Formula & Space group & Case & Theory & Remark & Result \\
\hline
Ag$_{3}$AlCu$_{3}$Sn & Pm & neutral aluminum-site vacancy (V$_{Al}$), pure-element reservoirs, 32-atom supercell & DFT (PBE) & - & formation energy E$_{f}$ 1.57 eV \\
LiScTe$_{4}$(001) & P2$_{1}$/c & 10.4 Å thin film & DFT (PBE) & - & electron affinity (EA) 4.35 eV \\
Cl$_{6}$FeGa & R3 & isolated sheet, 1 ML & DFT-LDA & doubtful: the cells may be in different spin or electronic states, so their differences needn't come from the stated change & calculated electronic band gap 0.33 eV \\
CdCl2 & R-3m & sheet, 3 layers & DFT-LDA & - & electron affinity (EA) 4.78 eV \\
GeSi$_{3}$ & P$\bar{4}$m2 & - & PET-OMat-S (machine-learned potential) & - & Voigt–Reuss–Hill shear modulus 57.56 GPa; Hill Young's modulus E$_{H}$ 139.3 GPa; enthalpy of mixing ΔH$_{mix}$ with respect to pure Fd$\bar{3}$m silicon and Fd$\bar{3}$m germanium 15.12 meV per atom; Poisson's ratio (Voigt–Reuss–Hill average) 0.210; longitudinal sound speed in the polycrystalline material 7.130 km/s; v$_{t}$ (polycrystal) 4.321 km/s \\
CoPdSi2 & P21 & (100) surface, 4.6 Å film & DFT (PBE) & - & mean nearest-neighbour distance 2.351 angstrom; slab thickness d between the centres of the outermost atoms 2.990 angstrom; separation of the closest pair of atoms 2.306 angstrom \\
NY & - & (001) slab, thickness ≈ 7 Å & DFT (PBEsol) & - & ionization energy 3.22 eV \\
PdPtTe$_{4}$(001) & P2$_{1}$/c & 13.3 Å thin film & r2SCAN+rVV10 & - & electron work function 4.66 eV \\